At the DFT-LDA level, a neutral Ag-on-Al antisite (next to 8 Al and 4 Ti) in tetragonal Ag1 Al9 Cu1 Ti1 (P4mm, No. 99) (24-atom cell, from the pure elements) (remark: doubtful: it includes the strain energy of another functional's geometry) shows an energy of formation of 0.46 eV.
At the SCAN0 level, a Zr-for-Bi substitution in monoclinic Bi2 Ca1 O4 (C2/m, No. 12) (1 in 8) (remark: doubtful) shows a net spin magnetization integrated over the cell of 0.000 Bohr magnetons and a highest spin moment of any atom of 0.000 Bohr magnetons.
At the r²SCAN+SOC level, a neutral Ge vacancy (9-fold site) in monoclinic Ca3 Ge3 Pt2 (P21/m, No. 11) (32-atom cell, from the pure elements) (remark: doubtful: it includes the strain energy of another functional's geometry) shows an energy of formation of 1.94 eV.
According to r²SCAN, the (101) surface of Ta6Mo (I4/mmm) (9.6 Å film) has a mean distance to the closest neighbouring atom of 2.736 Å, a film thickness (nucleus to nucleus) of 8.721 Å and a minimum distance between any two atoms of 2.588 Å.
At the GGA-PBEsol level, KH4MnO2Cl3 (P-1) shows a highest spin moment of any atom of 4.272 Bohr magnetons.
According to HSE06+D3(BJ), a 2D sheet of triclinic P1 Se4 Y1 (P-1, No. 2) (2 layers) has a theoretical energy band gap of 2.16 eV.
At the HISS level, the (110) surface of Ti2RuNiSb2 (I-42d) (10.6 Å film) shows a CBM depth below vacuum of 3.79 eV.
According to r²SCAN+D3(BJ), a F-for-O substitution (next to 1 Ge and 1 Si) in monoclinic Ge1 N2 O1 Si1 (Pc, No. 7) (1 in 8) has a net spin magnetization integrated over the cell of 1 Bohr magnetons and a highest spin moment of any atom of 0.130 Bohr magnetons.